r2SCAN gives diffusion of the pair of substitutional Cl and a vacancy on Si sites along the (103)[010] symmetric tilt grain boundary in C11b WSi2 (remark: not checked against measurements) a segregation energy from the same defect in bulk WSi2 (negative if bound) of -1.64 eV.
RPBE gives diffusion of the interstitial O along the coincidence interface of tetragonal WSi2(110) with Ti-terminated TiN(111) (4:9 lattice match, 0.2° rotation, strains of 1.2% and 0.4% in TiN) (remark: the same calculation in r2SCAN missed its lab check; an idealized interface) a segregation energy from the same defect in bulk WSi2 (negative if bound) of -3.59 eV.